Computed values

| crystal | symmetry | system | theory | remark | E_rel (reference: Immm ordering, 67% unlike pairs) [meV atom⁻¹] |
|---|---|---|---|---|---|
| Fe7Co2Al3 | Immm, No. 71 | Immm-type order, 33% pairs of dissimilar atoms | HSE06 | doubtful: it includes the strain energy of another functional's geometry | -44.05 |